Computed values

first transition state in the aqueous cleavage of the Si-Si bond of Si(OSiH3)3-SiH3 (a cluster model of silicon under its native oxide) by OH⁻, 3 further explicit waters, etchant at 1 mol/L, associative path; at this point: Si-O forms and H transfer
functional: B3LYP-D4/C-PCM
Si–Si_LG distance (LG: leaving group): 2.323 Å
unsigned wavenumber of the imaginary mode: 824 cm⁻¹
forming Si–O bond distance: 2.863 Å
attack angle relative to the bond to the leaving group: 69 °

fourth transition state in the aqueous cleavage of the Si-Si bond of Si(NH2)3-SiH3 (a cluster model of silicon-rich nitride) by HF, 3 further explicit waters, etchant at 1 mol/L, associative path; at this point: Si-F forms
functional: B3LYP-D4/C-PCM
Si–Si_LG distance (LG: leaving group): 2.360 Å
unsigned wavenumber of the imaginary mode: 98 cm⁻¹
forming Si–F bond distance: 2.373 Å
attack angle relative to the bond to the leaving group: 74 °

the transition state in the aqueous oxidation of the Si-Si bond of Si(SiH3)2(OH)-SiH3 (a cluster model of silicon) by H2O2 with H3O⁺, 3 further explicit waters, etchant at 1 mol/L, its parts already together, one-step oxidation; at this point: 2 Si-O bonds form, Si-Si breaks, O-O breaks and 3 H transfers
functional: B3LYP-D4/C-PCM
Si–Si_LG distance (LG: leaving group): 2.448 Å
unsigned wavenumber of the imaginary mode: 612 cm⁻¹
forming Si–O bond distance: 2.311 Å
attack angle relative to the bond to the leaving group: 62 °

third transition state in the aqueous oxidation of the Si-Si bond of SiH2(OH)-SiH2CH3 (a cluster model of carbon-doped silicon) by peracetic acid, 3 further explicit waters, etchant at 1 mol/L, multistep oxidation; at this point: 2 Si-O bonds form, Si-Si breaks and O-O breaks
functional: B3LYP-D4/C-PCM
Si–Si_LG distance (LG: leaving group): 2.453 Å
unsigned wavenumber of the imaginary mode: 496 cm⁻¹
forming Si–O bond distance: 2.888 Å
attack angle relative to the bond to the leaving group: 100 °

second transition state in the aqueous cleavage of the Si-Si bond of Si(SiH3)(OH)2-SiH3 (a cluster model of silicon) by H2F3⁻, 3 further explicit waters, etchant at 1 mol/L, associative path; at this point: Si-Si breaks and 4 H transfers
functional: B3LYP-D4/C-PCM
Si–Si_LG distance (LG: leaving group): 3.532 Å
unsigned wavenumber of the imaginary mode: 42 cm⁻¹

first transition state in the aqueous cleavage of the Si-Si bond of Si(SiH3)(PH2)(OH)-SiH3 (a cluster model of silicon with phosphorus) by water, 3 further explicit waters, in pure water, associative path; at this point: Si-O forms and 2 H transfers
functional: B3LYP-D4/C-PCM
Si–Si_LG distance (LG: leaving group): 2.350 Å
unsigned wavenumber of the imaginary mode: 411 cm⁻¹
forming Si–O bond distance: 1.767 Å
attack angle relative to the bond to the leaving group: 98 °

second transition state in the aqueous cleavage of the Si-Si bond of SiH2(OH)-SiH(SiH3)2 (a cluster model of silicon) by OH⁻, 3 further explicit waters, etchant at 1 mol/L, direct path with no adduct; at this point: H transfer
functional: B3LYP-D4/C-PCM
Si–Si_LG distance (LG: leaving group): 4.021 Å
unsigned wavenumber of the imaginary mode: 1464 cm⁻¹

third transition state in the aqueous cleavage of the Si-Si bond of Si(SiH3)2(OH)-SiH3 (a cluster model of silicon) by HF, 1 further explicit water, etchant at 1 mol/L, associative path; at this point: H transfer
functional: B3LYP-D4/C-PCM
Si–Si_LG distance (LG: leaving group): 3.938 Å
unsigned wavenumber of the imaginary mode: 1082 cm⁻¹